First-principles data

r2SCAN+U run on O24P6V3W in P1 finished: opposite-spin valence band edge below the VBM = 1.06 eV, onset of opposite-spin states above the bottom of the conduction band = 0.73 eV
hybrid DFT (HSE06) run on Pu2O3 in Ia-3 finished: calculated minimum direct band gap = 1.37 eV
DFT (r2SCAN) run on NaAcOSe in P4/nmm finished: Ac 6d orbital occupancy per atom = 1.2, barycentre of the filled part of the Ac 6d band referenced to the valence band edge Ev = -2.16 eV, Ac 5f orbital occupancy per atom = 0.4, barycentre of the filled part of the Ac 5f band referenced to the valence band edge Ev = -1.66 eV, O 2p orbital occupancy per atom = 4.6, barycentre of the filled part of the O 2p band referenced to the valence band edge Ev = -1.96 eV
r2SCAN+rVV10 run on C9H10Cl2CuN2 in P-1 finished: K0 = 13 GPa
r2SCAN+U run on Bi2CoO5 in C2/c finished: hole effective mass at 9 degrees from the direction perpendicular to the bc plane = 0.61 m_e, hole effective mass along the b axis = 13 m_e, hole effective mass mh* at 9° from [001] = 24 m_e
r2SCAN+U+rVV10 run on AgCl6CuTl2 in I4/mmm finished: Tl 6s contribution to N(EF) in states per eV per Tl atom = 0.00, Tl 6p contribution to N(EF) in states per eV per Tl atom = 0.001, Ag 4d contribution to N(EF) in states per eV per Ag atom = 0.35, Cu 3d contribution to N(EF) in states per eV per Cu atom = 0.19, Cl 3p contribution to N(EF) in states per eV per Cl atom = 0.16
DFT (r2SCAN) run on TlCuCl2F in I4/mcm finished: average volume per atom = 21.1 Å3/atom
DFT (r2SCAN) run on CuNi5 in Cmmm finished: ħω_p (intraband, unscreened) = 6.19 eV, lowest bare plasma energy over all polarisations = 6.10 eV, position of the lowest plasmon resonance = 4.97 eV, energy width of the transparent range above the plasmon = 0.00 eV, negative of the ratio of the real to the imaginary part of the permittivity at 633 nm = 0.73, total solar absorptance of an opaque surface = 27 %
DFT (r2SCAN) run on F2Pd in Pbca finished: hole effective mass along the b axis = 3.3 m_e, hole effective mass along c = 3.7 m_e, hole eff. mass (a direction) = 5.7 m_e
DFT (r2SCAN) run on AuMgSr2 in Amm2 finished: abs. cross section per particle volume (small sphere in water, 400–700 nm) = 52 μm²/μm³, abs. cross section per particle volume (small sphere in water, 700–1350 nm) = 5.0 μm²/μm³
r2SCAN+rVV10 run on AgCuTe3Y in P2_1/m finished: average atomic basin volume of silver from Bader analysis = 19.9 Å³, average atomic basin volume of yttrium from Bader analysis = 16.3 Å³, average atomic basin volume of copper from Bader analysis = 14.2 Å³, average atomic basin volume of tellurium from Bader analysis = 35.6 Å³
DFT (r2SCAN) run on AgCu5Zn6 in Cmmm finished: average atomic basin volume of copper from Bader analysis = 12.9 Å³, average atomic basin volume of silver from Bader analysis = 16.8 Å³, average atomic basin volume of zinc from Bader analysis = 12.5 Å³
DFT (r2SCAN) run on Au7Ca2Zn12 in P-6 finished: average atomic basin volume of calcium from Bader analysis = 14.2 Å³, average atomic basin volume of gold from Bader analysis = 24.4 Å³, average atomic basin volume of zinc from Bader analysis = 14.0 Å³
r2SCAN+rVV10 run on Cl18KLaNb6 in R3 finished: avg. Bader charge (K) = 0.90 e, avg. Bader charge (La) = 2.13 e, avg. Bader charge (Nb) = 1.39 e, avg. Bader charge (Cl) = -0.63 e
DFT (r2SCAN) run on Sn2Ta in I4/mcm finished: ħω_p (intraband, unscreened) = 5.21 eV, lowest bare plasma energy over all polarisations = 4.97 eV, position of the lowest plasmon resonance = 16.74 eV, total solar absorptance of an opaque surface = 43 %, visible light transmittance of a 10 nm film = 24 %, hyperbolic bandwidth = 0.00 eV
DFT (r2SCAN) run on NSbTi3 in Cmcm finished: R(450 nm) = 44 %, R(550 nm) = 48 %, R(633 nm) = 52 %, R(650 nm) = 53 %